gaseous PH2I⁻, doublet, anion of: iodophosphine by ωB97X-D3(BJ) → harmonic vibrational wavenumber (mode 1 of 6, in increasing order) 127 cm^-1, harmonic vibrational wavenumber (mode 2 of 6, in increasing order) 349 cm^-1, harmonic vibrational wavenumber (mode 3 of 6, in increasing order) 395 cm^-1, harmonic vibrational wavenumber (mode 4 of 6, in increasing order) 1122 cm^-1, harmonic vibrational wavenumber (mode 5 of 6, in increasing order) 2426 cm^-1, harmonic vibrational wavenumber (mode 6 of 6, in increasing order) 2432 cm^-1
Si(001)-2×1 with all other surface sites capped by H, band of the rock of NH2 bonded to Ge (one mode per cell) at the reacting site after the step NH3(g) → NH2* + H* (at the two atoms of one dimer (bare Ge and bare Ge)), simulation cell of 2.4 nm² by r²SCAN+rVV10 (remark: the product may have lower forms) → ν̃_harm 881 cm^-1, ν̃_harm with H replaced by ²H 652 cm^-1
SiO2(101) (α-cristobalite, 4.9 single silanols/nm²), band of the rock of CH3 bonded to C (2 modes per cell) at the reacting site after the step O-H* + Ru(EtCp)(dmpd) → O-Ru(EtCp)* + Hdmpd (dmpd = 2,4-dimethylpentadienyl), simulation cell of 1.6 nm² by rev-vdW-DF2 (remark: such values missed their lab check in r2SCAN+rVV10; the product may have lower forms) → intensity-weighted band center in the harmonic approximation 1048 cm^-1
HfO2 (amorphous, surface OH: 6.7 nm⁻²), band of the O-H stretch of OH bonded to two Hf (the 3rd highest in wavenumber of 3 such; one mode per cell), simulation cell of 1.2 nm² by GGA-PBEsol (remark: such values missed their lab check in r2SCAN+rVV10; one small patch, and a learned potential made the glass) → ν̃_harm 3623 cm^-1
gaseous MnBr3⁻, sextet, anion of: manganese tribromide by ωB97X-D3(BJ) → harmonic vibrational wavenumber (mode 1 of 6, in increasing order) 56 cm^-1, harmonic vibrational wavenumber (mode 2 of 6, in increasing order) 57 cm^-1, harmonic vibrational wavenumber (mode 3 of 6, in increasing order) 90 cm^-1, harmonic vibrational wavenumber (mode 4 of 6, in increasing order) 177 cm^-1, harmonic vibrational wavenumber (mode 5 of 6, in increasing order) 287 cm^-1, harmonic vibrational wavenumber (mode 6 of 6, in increasing order) 287 cm^-1
zinc-blende gallium arsenide, Be atom occupying a Ga lattice site (Be_Ga), charge -1, Td symmetry, local vibrational mode: the only one, 3-fold degenerate by HSE06 at r²SCAN's lattice → harmonic vibrational frequency (64-site supercell, single k-point) 479 cm^-1
gaseous NbOCl, name: chlorooxoniobium by ωB97X-D3(BJ) → harmonic vibrational wavenumber (mode 1 of 3, in increasing order) 153 cm^-1, harmonic vibrational wavenumber (mode 2 of 3, in increasing order) 397 cm^-1, harmonic vibrational wavenumber (mode 3 of 3, in increasing order) 1054 cm^-1
OH/H-terminated GaN(10-10) (one OH on each surface Ga, one H on each surface N), band of the O-H stretch of weakly hydrogen-bonded OH bonded to Ga (6 modes per cell), simulation cell of 1.0 nm² by rev-vdW-DF2 → intensity-weighted band center in the harmonic approximation 3576 cm^-1
(0001) surface of β-Si3N4 bearing 6.0 NH2 and 6.0 NH per square nanometer, band of the N-H stretch of hydrogen-bonded NH2 bonded to two Si (2 modes per cell) at the reacting site after the step N-MoF5* + N2H4 → N-MoF4(NHNH2)* + HF (earlier: MoF6 binds at N-H and loses F as HF; one surface proton had also moved), simulation cell of 1.5 nm² by r²SCAN+rVV10 (remark: such values missed their lab check in r2SCAN+rVV10; the product may have lower forms) → intensity-weighted band center in the harmonic approximation 3114 cm^-1, ν̃_harm with H replaced by ²H 2274 cm^-1
hydroxylated α-Al2O3(0001), with 15.3 bridging OH per nm², band of the O-H stretch of OH bonded to two Al (the higher in wavenumber of 2 such; 3 modes per cell) at the reacting site before the step O-H* + HfI4 → O-HfI3* + HI, 1.4 nm² cell by GGA-PBEsol (remark: such values missed their lab check in r2SCAN+rVV10) → intensity-weighted band center in the harmonic approximation 3757 cm^-1
NH2/H-terminated AlN(10-10) (one NH2 on each surface Al, one H on each surface N), band of the bend of NH bonded to three Al (the lower in wavenumber of 2 such; 2 modes per cell) at the reacting site before the step N-H* + SiMe3(NMe2) → N-SiMe3* + HNMe2, simulation cell of 0.9 nm² by r²SCAN+rVV10 → intensity-weighted band center in the harmonic approximation 946 cm^-1, ν̃_harm with H replaced by ²H 739 cm^-1
4H-SiC (space group P63mc), Si on C's site next to a vacancy of C, 4H polytype, charge 0, C1 symmetry, local vibrational mode: the 2nd highest of 2, in a phonon gap by RPBE at r²SCAN's lattice (remark: its lab check passed, but had no case like this) → ν_harm 641 cm^-1
m-zirconia, C–Mg defect pair (C_O–Mg_Zr), charge +2, at a 3-fold site of O, C1 symmetry, local vibrational mode: the 3rd highest of 3 by HSE06 at r²SCAN's lattice (remark: its lab check passed, but had no case like this; may lie within the host's longitudinal optical band) → ν_harm 845 cm^-1
hydrogen-terminated germanium (100)-(2×1) with one hydrogen atom at each end of every dimer, band of the rock of CH3 bonded to N (the highest in wavenumber of 3 such; one mode per cell) at the reacting site after the step Ge-H* + SiMe3(NMe2) → Ge-NMe2* + SiHMe3, simulation cell of 1.3 nm² by rev-vdW-DF2 (remark: the product may have lower forms) → ν̃_harm 1214 cm^-1
2H-molybdenum disulfide (space group P63/mmc), N–H defect pair (N_S–H_i), 2H polytype, at the measured lattice, charge 0, C3v symmetry, local vibrational mode: the 3rd highest of 5 by HSE → ν_harm 623 cm^-1
gaseous NFBr, name: bromofluoronitrogen by ωB97X-D3(BJ) → harmonic vibrational wavenumber (mode 1 of 3, in increasing order) 354 cm^-1, harmonic vibrational wavenumber (mode 2 of 3, in increasing order) 684 cm^-1, harmonic vibrational wavenumber (mode 3 of 3, in increasing order) 1033 cm^-1
hydroxylated wurtzite ZnO(10-10) surface with 3.0 terminal OH, 3.0 bridging OH and 3.0 adsorbed H2O per nm², band of the O-H stretch of OH bonded to Zn (4 modes per cell), simulation cell of 1.3 nm² by GGA-PBEsol (remark: such values missed their lab check in r2SCAN+rVV10) → intensity-weighted band center in the harmonic approximation 3711 cm^-1
gaseous GeCl3⁺, singlet, cation of: trichlorogermyl radical by ωB97X-D3(BJ) → harmonic vibrational wavenumber (mode 1 of 6, in increasing order) 147 cm^-1, harmonic vibrational wavenumber (mode 2 of 6, in increasing order) 147 cm^-1, harmonic vibrational wavenumber (mode 3 of 6, in increasing order) 156 cm^-1, harmonic vibrational wavenumber (mode 4 of 6, in increasing order) 449 cm^-1, harmonic vibrational wavenumber (mode 5 of 6, in increasing order) 565 cm^-1, harmonic vibrational wavenumber (mode 6 of 6, in increasing order) 565 cm^-1